Calculated properties

## wurtzite ZnSe
hybrid DFT (HSE06) results
computed least direct gap: 2.51 eV
computed band gap with spin-orbit coupling: 2.37 eV
experimental value: band gap = 2.8 eV (wurtzite), band gap = 2.8 eV (wurtzite, 300 K, direct)

## Y3HfN4(010) (Cmmm)
DFT (r2SCAN) results
surface energy: 1.27 J/m²

## Co7Ni (Fm-3m), dilute Sn impurity
DFT (r2SCAN) results
heat of solution of Sn: 1.02 eV
heat of solution of Sn at saturation: 1.43 eV
change of volume by one atom of Sn: 8.6 Å³

## VCd8GaSn4Ge2P16 (I-4), without spin polarization
r²SCANh results
volume: 23.8 Å³ per atom